Within r²SCAN+rVV10, Y8Si3Te4S in R-3m is found to have a worst-axis ρ_0λ of 37.2 ×10⁻¹⁶ Ω m². Within r2SCAN meta-GGA, YGa2Si in P4/mmm is found to have a worst-axis ρ_0λ of 10.4 ×10⁻¹⁶ Ω m². Within r2SCAN meta-GGA, Y2RuAl3 in R-3m is found to have a worst-axis ρ_0λ of 14.0 ×10⁻¹⁶ Ω m². Y2InAlC in P4/mmm was studied in r2SCAN meta-GGA, where its worst-axis ρ_0λ equals 35.4 ×10⁻¹⁶ Ω m². Within r2SCAN meta-GGA, LaMgZnGe2 in I-4m2 is found to have a worst-axis ρ_0λ of 26.3 ×10⁻¹⁶ Ω m². EuPtCd in Pnma was studied in r2SCAN meta-GGA, where its worst-axis ρ_0λ equals 23.6 ×10⁻¹⁶ Ω m² and its current spin polarisation P equals -28 %. Within r2SCAN meta-GGA, YGa2Al in Cmcm is found to have a worst-axis ρ_0λ of 33.3 ×10⁻¹⁶ Ω m². Sc8Co2Sn in C2/m was studied in r2SCAN meta-GGA, where its worst-axis ρ_0λ equals 74.6 ×10⁻¹⁶ Ω m².